Calculated properties

According to HSE06+D3, K3Cu4Te4 (P63/mmc) has a calculated density of 4.63 g/cm³ and an E$_{compound}$ − E$_{competing}$ phases of 119 meV atom⁻¹.